compound & case & method & remark & stiffness matrix element C44 [GPa] & stiffness matrix element C55 [GPa] & stiffness matrix element C66 [GPa] \\
\hline
gadolinium-doped HfO₂ in the polar Pca2_1 phase, Gd on 12.5% of cation sites with compensating V_O on 3.12% of O sites & one Hf₂₈Gd₄O₆₂ quasi-random supercell as a single-domain (111) film, equibiaxial strain of +2%, Voigt axes set with 1 on the long axis and 3 on the polarization vector counted from the fluorite structure & DFT (r2SCAN) & not checked against measurements; the polar phase is strongly distorted & 65 & 36 & 81 \\
polar orthorhombic (Pca21) ZrO₂ with Sc on 3.12% of the cation sites and V on 3.12% of the cation sites & zero stress, single Zr₃₀ScVO₆₄ SQS, single domain, axis 1 ∥ long axis, axis 3 ∥ P (fluorite reference) & DFT-PBEsol & not checked against measurements & 76 & 74 & 107 \\
chromium-doped Hf₀.₅Zr₀.₅O₂ in the polar Pca2_1 phase, Cr on 6.25% of cation sites with compensating V_O on 1.56% of O sites & zero stress, single Hf₁₅Zr₁₅Cr₂O₆₃ SQS, single domain, axis 1 ∥ long axis, axis 3 ∥ P (fluorite reference) & hybrid DFT (HSE06) & not checked against measurements & 88 & 70 & 119 \\
polar orthorhombic (Pca21) Hf0.5Zr0.5O2 with Gd on 6.25% of the cation sites, Ce on 3.12% of the cation sites and compensating vacancies on 1.56% of the O sites & stress-free, one quasi-random Zr15Hf14Gd2CeO63 cell, single domain, axis 1 the long one and 3 along the polarization as counted from fluorite & r2SCAN+rVV10 & not checked against measurements & 84 & 80 & 112 \\
barium-doped Hf₀.₅Zr₀.₅O₂ in the polar Pca2_1 phase, Ba on 6.25% of cation sites with compensating V_O on 3.12% of O sites & one Hf₁₅Zr₁₅Ba₂O₆₂ quasi-random supercell as a single-domain (111) film, equibiaxial strain of +2%, Voigt axes set with 1 on the long axis and 3 on the polarization vector counted from the fluorite structure & r2SCAN+rVV10 & not checked against measurements; the polar phase is strongly distorted & 76 & 51 & 67 \\
polar Pca2₁ phase of ZrO₂ with 3.12 cat.% Ga and F on 1.56% of anion sites & zero stress, single Zr₃₁GaO₆₃F SQS, single domain, axis 1 ∥ long axis, axis 3 ∥ P (fluorite reference) & DFT (LDA) & not checked against measurements & 80 & 85 & 124 \\
lanthanum-doped Hf₀.₇₅Zr₀.₂₅O₂ in the polar Pca2_1 phase, La on 6.25% of cation sites with compensating V_O on 1.56% of O sites & zero stress, single Hf₂₃Zr₇La₂O₆₃ SQS, single domain, axis 1 ∥ long axis, axis 3 ∥ P (fluorite reference) & r2SCAN+rVV10 & not checked against measurements & 90 & 84 & 117 \\
polar orthorhombic (Pca21) HfO₂ with Lu on 6.25% of the cation sites and Nb on 6.25% of the cation sites & zero stress, single Hf₂₈Lu₂Nb₂O₆₄ SQS, single domain, axis 1 ∥ long axis, axis 3 ∥ P (fluorite reference) & DFT (r2SCAN) & not checked against measurements & 93 & 89 & 132 \\